Calculated properties

## ReTc₂Se₄ (P1, triclinic)
r²SCAN results
sizes of spin moments (with spin-orbit coupling, Tc): 0.35 μB
net spin moment (with spin-orbit coupling): 0.96 μB per formula unit

## Zr₃FeB₇ (Cmcm, orthorhombic)
r²SCAN results
net magnetic moment: 0.00 μB per atom